{"formula": "hexagonal FeBe2BaO4", "sg": "P-62c", "xc": "PBE+U", "net magnetic moment μ [Bohr magnetons per atom]": 0.50}
{"formula": "PbCaFe2O6", "sg": "P4/mmm", "xc": "PBE", "net magnetic moment μ [Bohr magnetons per atom]": 0.72}
{"formula": "trigonal Co2MgCd3O6", "sg": "P31m", "xc": "HSE06", "remark": "not the ground state", "net magnetic moment μ [Bohr magnetons per atom]": 0.50}
{"formula": "VSeTe", "sg": "P-3m1", "case": "P-3m1 order with 25% unlike pairs", "xc": "PBE+D3(BJ)", "net magnetic moment μ [Bohr magnetons per atom]": 0.28}
{"formula": "rhombohedral PdRu3Li3O8", "sg": "R-3m", "xc": "r2SCAN", "net magnetic moment μ [Bohr magnetons per atom]": 0.20}
{"formula": "tetragonal MnCuSb", "sg": "I-4m2", "case": "+2.25% biaxial strain in the (110) plane, other dimensions held", "xc": "PBEsol", "net magnetic moment μ [Bohr magnetons per atom]": 0.00}
{"formula": "LaMnZn2", "sg": "P4/mmm", "case": "-1.5% biaxial strain in the (001) plane", "xc": "PBE", "net magnetic moment μ [Bohr magnetons per atom]": 0.82}
{"formula": "CdMnSe2", "sg": "Pm", "case": "+3% biaxial strain in the (100) plane", "xc": "r2SCAN", "net magnetic moment μ [Bohr magnetons per atom]": 0.00}